Computed values

| Compound | Space group | Method | Remark | ΔEf [eV/atom] |
|---|---|---|---|---|
| tetragonal LaY2Cd | P4/mmm | rev-vdW-DF2 | - | -0.18 |
| orthorhombic HgSnS | Pmn21 | DFT-PBEsol | - | -0.26 |
| hexagonal CaAgAs | P63mc | DFT (LDA) | - | -0.81 |
| Hf2V3Rh | R-3m | SevenNet-l3i5 (machine-learned potential) | - | -0.31 |
| rhombohedral CrMo4 | R-3m | DFT-HSE06 | - | 0.27 |
| trigonal Pd2Tl3 | P-3m1 | DFT-r2SCAN | - | -0.18 |
| ZrPtPdZn | I-4m2 | DFT-r2SCAN | - | -0.84 |
| KLa2TaS4O2 | P-1 | BLYP | - | -2.32 |
| cubic Rb3VSe4 | I-43m | PET-OMat-S (machine-learned potential) | - | -1.03 |
| trigonal Zn3SeTe2 | P3m1 | DFT-HSE06 | doubtful: it includes the strain energy of another functional's geometry | -0.67 |
| orthorhombic BaMgIn2Ge | Imm2 | optB86b-vdW | - | -0.41 |
| tetragonal HfVAl2 | P4/mmm | DFT-HSE06 | - | -0.27 |